{"compound": "AgAu2", "space_group": "P-3m1", "system": "(0001) surface", "method": "r²SCAN", "surface energy [J/m2]": 0.78}
{"compound": "Sb₂SiO₅", "space_group": "Cmc2₁", "system": "(100)-oriented surface", "method": "r²SCAN", "surface energy [J/m2]": 0.06}
{"compound": "PrGaO3", "space_group": "Pnma", "system": "(012) surface", "method": "r²SCAN", "surface energy [J/m2]": 1.42}
{"compound": "Sc₄TiTaC₅", "space_group": "C2", "system": "(221̄)-oriented surface", "method": "r²SCAN", "surface energy [J/m2]": 1.74}